Computed values

At the HSE06+D3(BJ) level, a V_S–2F complex near the a-HfO2/monolayer WS2 interface (1.5 Å inside the WS2 monolayer, measured from interface 1) (remark: one site in one model; includes a wider rearrangement of the stack; this method missed its lab check) shows a CTL (0/-1) referenced to the VBM of single-layer WS2 of 1.37 eV and a CTL (-1/-2) referenced to the VBM of single-layer WS2 of 1.95 eV.